Calculations on the polar Pca2₁ phase of HfO2 with 3.12 cat.% Ca and compensating vacancies on 1.56% of O sites ((001) thin film, in-plane biaxial strain +3%, one Hf31CaO63 quasirandom supercell, homogeneous ferroelectric switching along the Pbcm path in which O²⁻ penetrates the cation planes) with r²SCAN+rVV10 yield a saddle-point volume per cation site of 33.44 Å^3 and a calculated band gap Eg (at the transition state) of 3.34 eV. Calculations on the reaction Si(SiH3)4(g) → Si(SiH3)3* + SiH3* (dissociative adsorption) at two neighbouring rebonded atoms at a step's foot (bare Si and bare Si) on otherwise H-covered Si(001)-2×1 with rebonded SB steps (4.73 nm² cell) with r²SCAN+rVV10 yield a Si-Si distance at the transition state (a bond that the reaction forms, shorter of two) of 2.53 Å, a Si-Si distance at the transition state (a bond that the reaction forms, longer of two) of 3.00 Å, a transition-state interatomic distance of the Si–Si bond broken in the reaction of 2.45 Å and a lower bound on the imaginary vibrational wavenumber of the transition state of 328 1/cm. Calculations on an O atom (bonded to 2 Ga and 1 Zn; 3.71 Å from the defect) at interstitial H (charge -1; as H on metal; nearest metals Zn at 1.6 Å, Zn at 1.8 Å, Ga at 2.8 Å, Ga at 3.0 Å and In at 3.1 Å) in a-InGaZnO4 (cooling rate 3 K/ps) with HSE06 on r²SCAN geometries (remark: such values missed their lab check; a learned potential made the glass; usually not the lowest form at this charge) yield a ¹⁷O quadrupole coupling C_Q (eQV_zz/h) of 4.93 MHz. With DD-r²SCAN, we obtain for a manganese substitutional on gallium complexed with a gallium vacancy in gallium nitride GaN (N↑ − N↓ equivalent to 1 μB at q = +2 and 2 μB at q = +1) (remark: the spin is unsure; may be a broken-symmetry spin state; such values missed their lab check) a PL FWHM (0 K, electron capture, initial charge +2) of 0.39 eV. With r²SCAN-D4//ωB97X-D3(BJ), we obtain for neutral loss of OH on electron ionization of gaseous Ru(OH)3 (products: Ru(OH)2⁺ + OH + 2 e⁻) (remark: not checked against measurements; a ground state's spin is unsure) an Eth (thermochemical, 0 K) of 11.63 eV. With r²SCAN+rVV10//rev-vdW-DF2, we obtain for the decomposition of surface-bound CH3CH2CH2C to surface-bound CH3CH2CHC and hydrogen adatom on Ru(10-11) (remark: the same calculation in rev-vdW-DF2 missed its lab check) an activation energy from the adsorbed reactant of 0.53 eV. Calculations on antipolar o-ZrO2 (Pbca) with 6.25% B cation substitution compensated by 1.56% vacancies on the O sublattice (unstressed, disorder represented by a single Zr30B2O63 quasirandom cell) with r²SCAN+rVV10 yield an average effective coordination number of B of 3.0, a mean B bond length of 1.388 Å, an average effective coordination number of Zr of 6.7, a mean Zr bond length of 2.142 Å, an average effective coordination number of O of 3.1 and a mean O bond length of 2.066 Å. Calculations on an F atom (bonded to Si; one of 2 alike) of intact adsorbed SiF2 on (0001) surface of β-Si3N4 with NH2 and NH coverages of 6.0 and 6.0 nm⁻² (coverage = 0.67/nm2) with HSE06 ΔSCF on r²SCAN+rVV10 geometries (remark: its lab check passed, but had no case like this; at best metastable, as a reacted form is lower) yield a F 1s BE (vs. E_vac of the adsorbate-free surface, one-point calibration to experiment) of 689.18 eV. With harmonic transition-state theory on RPBE//rev-vdW-DF2, we obtain for the reaction SiO* → O* + Si* on Mo/Si-terminated tetragonal MoSi2(110) a lg(k_fwd/s⁻¹) at 200 °C of 10.2, a lg(k_fwd/s⁻¹) at 300 °C of 10.7, a lg(k_fwd/s⁻¹) at 400 °C of 11.0, a log10 of the site-normalized backward rate constant in s⁻¹ at unit coverages, 300 °C of 6.1 and a common logarithm of the reaction probability per molecule striking the surface from the gas at 300 °C of 0.0. Calculations on substitutional Br at the Ir site 0.6 Å below the Si-terminated IrSi(011) surface (Br relaxes to an off-site position, axes chosen so that b < a < c) with r²SCAN+rVV10 on rescaled rev-vdW-DF2 geometries (remark: the same calculation in rev-vdW-DF2 missed its lab check on pure metals; metastable, as the impurity lies lower away from the site; reference state: a whole plane shifted sideways, so it may depend on the slab's size; reference state: metastable, as a structure with a displaced host atom lies lower) yield a ΔE_seg (this site minus the equivalent site at 3.5 Å depth) of -4.28 eV. Calculations on WSi2 (space group I4/mmm) with r²SCAN yield a unit cell dimension a of 3.213 Å and a cell parameter along the c axis of 7.805 Å. Experimentally, WSi2 (I4/mmm) has a = 3.21 Å (MoSi2 type). With rev-vdW-DF2//PBE0-D3(BJ), we obtain for the gas-phase reaction Hacac → CH3C(O)CHCCH2 + H2O (Hacac: acetylacetone (enol)) (remark: not checked against measurements) a ΔH_298K of reaction of 176.5 kJ mol⁻¹. With harmonic transition-state theory on RPBE//rev-vdW-DF2, we obtain for the reaction NH3* + Br* → NH2* + HBr* on the Mo(321) surface (remark: only an estimate, as no saddle converged) a lg(kf/s⁻¹) at 200 °C, site-normalised, unit coverages of -2.7, a lg(kf/s⁻¹) at 300 °C, site-normalised, unit coverages of 0.0, a lg(kf/s⁻¹) at 400 °C, site-normalised, unit coverages of 1.9 and a log10 of the site-normalized backward rate constant in s⁻¹ at unit coverages, 300 °C of 12.7. With ωB97X-D3(BJ), we obtain for gaseous IrO3⁻ (triplet, anion of: iridium trioxide) a center-to-ligand Ir-O separation of 1.739 Å and an O-Ir-O bond angle of 120 deg. With PBEsol, we obtain for Zn0.67Mg0.33O:S (wurtzite, 4.17% of anion sites substituted) (zero stress, one Zn32Mg16O46S2 special quasirandom structure (SQS), single-domain) (remark: the same calculation in r2SCAN+rVV10 missed its lab check) a 33 component of the piezoelectric strain tensor d of 15.0 pm/V, a 31 component of the piezoelectric strain tensor d of -6.9 pm/V, a 15 component of the piezoelectric strain tensor d of -11.3 pm/V and a thin-film piezoelectric coefficient d33,f along c, substrate-clamped of 7.55 pm/V. Calculations on the unimolecular decomposition of PdF3(g) to PdF2(g) and F(g) with ωB97M-V//ωB97X-D3(BJ) (remark: not checked against measurements; a ground state's spin is unsure) yield a ΔE_diss(0 K) of 1.76 eV. Calculations on interstitial H in amorphous In-Zn-O with an In/Zn atomic ratio of 2/1 (168-atom supercell, sample 7) with r²SCAN + transition-state theory (remark: a learned potential made the glass; the activation energy is too high, to judge by measurements) yield an Ea(D) of the defect (q = +1, 100–400 °C) of 1.24 eV and a log10 of the Arrhenius prefactor of the diffusivity in cm²/s for charge +1 between 100 and 400 °C of -2.0. With rev-vdW-DF2 with HSE06 band edges, we obtain for H on As's site in zinc-blende GaAs (space group F-43m) (with the pure elements as reservoirs) (remark: not checked against measurements) an energy of defect formation with the Fermi level at the gap centre of 2.79 eV and an energetically most favorable charge state, Fermi level halfway between VBM and CBM of 0.00 e. With PBE0-D3(BJ) on r²SCAN+rVV10 geometries, we obtain for one CO molecule in methyl-terminated OSG (SiCOH) with Me/Si = 1.0 (Si22C22O33H66 cell) (diffusion bottleneck in a single cell, its center 1.36 Å from the closest atom of the guest-free glass, closest contact d(C–H) = 2.55 Å) (remark: not checked against measurements; the glass is a bond-switching model; a lower path may be missing; the top is approximate, as no saddle converged) an overall permeation barrier along the optimal minimum-energy path (MEP) through the glass, referenced to the isolated gas species of 0.13 eV and a migration barrier from the lowest-energy site to the highest saddle point on the most favorable path through the glass of 0.36 eV. Calculations on a two-atom system of uncharged Co and Ir in free space (lowest-lying state found, measured from the free-atom dissociation limit) with scalar-relativistic LDA (remark: not checked against measurements; lacks spin-orbit coupling, which matters here) yield an interatomic potential at 1.6 Å of 0.479 eV, an interatomic potential at 1.8 Å of -4.125 eV and an interatomic potential at 2 Å of -5.320 eV. With ωB97X-D3(BJ), we obtain for gaseous MoCp(CO)2(NO)⁺ (doublet, cation of: dicarbonyl(cyclopentadienyl)(nitrosyl)molybdenum) a Hirshfeld atomic charge of Mo of 0.49 e, a Hirshfeld partial charge on the cyclopentadienyl (Cp) ligand of 0.26 e, a q_Hirshfeld per CO ligand of 0.14 e, a Hirshfeld charge on the nitrosyl ligand of -0.02 e, a net Hirshfeld spin population at the Mo site of 0.85 and a cyclopentadienyl ligand spin population from Hirshfeld analysis of 0.09. Calculations on one Ne atom on free-standing graphene with a six-atom hole (one ring) whose 6 rim atoms are replaced by N with transition-state theory on rev-vdW-DF2 on r²SCAN+rVV10 geometries (remark: not checked against measurements; rough, by a factor of ten or more; no tunnelling) yield a log10 of the permeation rate per pore in s⁻¹ from the gas at 1 bar and 25 °C of 4.2 and a log10 of the permeation rate per pore in s⁻¹ from the gas at 1 bar and 400 °C of 5.7. With ωB97M(2)//PBE0-D3(BJ), we obtain for the gas-phase reaction GeCl4(CO) → GeCl4 + CO (remark: not checked against measurements; a ligand is only loosely held) a bond strength as the dissociation enthalpy at T = 298 K of 1.6 kJ mol⁻¹. With rev-vdW-DF2, we obtain for the reaction W(N(CH3)2)2* → W(CH3NCH2)(N(CH3)2)* + H* on W(110) (remark: this method missed its lab check) an activation energy from the adsorbed reactant of 0.94 eV.